[PET-OMat-S (machine-learned potential)] rhombohedral LaYGa2O6 (R32), -1% uniaxial strain along [0001]: average volume per atom = 12 Å^3/atom
[WC] InSbSeTe2, 2D slab, +6% biaxial strain in its plane (remark: doubtful): IP = 5.5 eV
[AM05] rhombohedral SnSi4Ge5 (R3m), -1% biaxial strain in the (10-10) plane: density of states within about 0.2 eV of the Fermi energy = 0.049 states/eV per atom
[PET-MAD-S 1.6 (machine-learned potential)] trigonal Ta2Nb5VN8 (P3m1): Voigt–Reuss–Hill shear modulus = 39.75 GPa, Young's modulus (Voigt–Reuss–Hill average) = 112.6 GPa, elastic stiffness c11 = 254.8 GPa, elastic stiffness c12 = 184.1 GPa, elastic stiffness c13 = 196.9 GPa, elastic stiffness c33 = 442.8 GPa